DFT results

1. gaseous CdC14H28N2S4 in the saturated vapor over solid Cd2(C7H14NS2)4 (C7H14NS2 has SMILES CC(C)N(C(=S)[S-])C(C)C), molecular crystal, space group P21/c, 2 formula units per primitive cell: PBE0-D4//rev-vdW-DF2 (remark: the same calculation in rev-vdW-DF2 missed its lab check on differences between like compounds; melting and decomposition are ignored; this method overstates metal-organics' vapor pressures, on average over tenfold) mole fraction in the saturated vapor at a total pressure of 1 Torr 1
2. gaseous GaC8H20NO in the saturated vapor over solid Ga2(C6H14NO)2(Me)4 (C6H14NO has SMILES CC(C)N([O-])C(C)C), molecular crystal, SG P-1, 1 f.u./primitive cell, hypothetical structure modeled on the Al analog: r2SCAN+rVV10//rev-vdW-DF2 (remark: the same calculation in rev-vdW-DF2 missed its lab check on differences between like compounds; melting and decomposition are ignored) mole fraction in the saturated vapor at a total pressure of 1 Torr 0.029
3. gaseous YC14H19O in the saturated vapor over solid Y2(OtBu)2(C5H5)4, hypothetical molecular crystal isostructural with its erbium counterpart, space group P21/c, 2 formula units per primitive cell: r2SCAN-D4//rev-vdW-DF2 (remark: the same calculation in rev-vdW-DF2 missed its lab check on differences between like compounds; melting and decomposition are ignored; this method overstates metal-organics' vapor pressures, on average over tenfold; a very soft mode may overstate the entropy and pressure) mole fraction in the saturated vapor at a total pressure of 1 Torr 0.66
4. gaseous Ta2(OiPr)8(OMe)2 in the saturated vapor over solid Ta2(OiPr)8(OMe)2, molecular solid, P-1, 1 f.u. per primitive cell: rev-vdW-DF2 (remark: this method missed its lab check on differences between like compounds; melting and decomposition are ignored; this method overstates metal-organics' vapor pressures, on average over tenfold; a very soft mode may overstate the entropy and pressure; this functional's sublimation energies depend on the pseudopotentials) mole fraction in the saturated vapor at a total pressure of 1 Torr 0.011